Simulation summary

CdZnSn2Sb4 (Ama2) by MACE-MPA-0 (machine-learned potential) -> shear modulus (Hill average) 10.23 GPa, Young's modulus (Hill average) 28.21 GPa, highest zone-centre vibration of the computed cell 190.5 cm⁻¹, Poisson's ratio (Hill average) 0.379, longitudinal speed of sound in a polycrystal 3.095 km/s, transverse speed of sound in a polycrystal 1.366 km/s
Pb₃Sn₂S₄Se(100) surface (I4mm, no. 107), slab thickness = 8.3 Å by r²SCAN -> ionization potential 4.41 eV